Y-doped layered hexagonal Al0.67Sc0.33N (16.7% of cation sites, layers held flat) (epitaxially strained to the (0001) plane of the wurtzite phase at -2% biaxial strain, single Al24Sc16Y8N48 SQS) was studied in HSE06 on r2SCAN+rVV10 geometries (remark: not checked against measurements), where its highest filled level relative to the wurtzite film's (aligned at the anions) equals 1.11 eV and its lowest empty level relative to the wurtzite film's (aligned at the anions) equals -0.94 eV.